DFT results

| formula | space group | system | method | remark | surface energy [J/m2] |
|---|---|---|---|---|---|
| LiBaPd | Pnma | (102) slab | r²SCAN | - | 0.53 |
| Ga₂Te₂S | Cc | (110) slab | r2SCAN+rVV10 | may be polar | 0.56 |
| La2Ta2C3 | C2/m | (10-1) surface | r²SCAN | - | 1.40 |
| Ca₂PaN₃ | C2/c | (101) slab | r²SCAN | - | 0.90 |
| CdAl₁₆Sn₇O₃₂ | Pm | (010) slab | r²SCAN | - | 0.95 |
| In₄GaAs₅ | I-4m2 | (001) slab | r2SCAN+rVV10 | - | 0.85 |
| PbCu₂O₄ | I4₁/a | (101) slab | r2SCAN+U | - | 1.04 |
| BAs | R-3m | (11-26) surface | r2SCAN+rVV10 | - | 1.50 |
| Sc₂GaAlO₆ | P2₁/c | (102) slab | r²SCAN | - | 1.62 |
| MgFe₂O₄ | Imma | (103) slab | r²SCAN | may be polar | 1.65 |
| skutterudite Sn3Ir2Se3 | R-3 | (0001) surface | r2SCAN+rVV10 | - | 1.19 |
| Si₂O₃S₂ | C2/c | (001) slab | r²SCAN | - | 0.88 |
| Cu₅Ga₅O₁₀N₂ | P2/m | (401) slab | r2SCAN+U+rVV10 | may be polar | 1.21 |
| RhAg12Au7Zn8 | R3m | (01-12) surface | r²SCAN | - | 0.92 |
| AgZn2BSe4 | I-42m | (102) surface | r²SCAN | - | 0.34 |
| Mg2SnO4 | P4122 | (001) surface | r2SCAN+rVV10 | - | 1.57 |
| Y₅Zr₂N₆F₂ | R-3m | (0001) slab | r2SCAN+rVV10 | - | 0.28 |
| WRh₃ | P6₃/mmc | (0001) slab | r²SCAN | - | 2.60 |
| RbKNb₂O₆ | P4mm | (100) slab | r²SCAN | - | 0.99 |
| Pb₂AlNbO₆ | Fm-3m | (02-21) slab | r²SCAN | - | 1.00 |
| NaSbTe₂ | R-3m | (10-17) slab | r2SCAN+rVV10 | - | 0.38 |
| La₄Ir₉B₂ | P-3m1 | (10-12) slab | r2SCAN+rVV10 | - | 2.22 |
| Rh₁₁PdIn₂₀Ga₄Te₄ | Amm2 | (101) slab | r²SCAN | - | 0.90 |
| Mg₃Rh₂Pd₂Pb | P4/mmm | (111) slab | r²SCAN | - | 1.14 |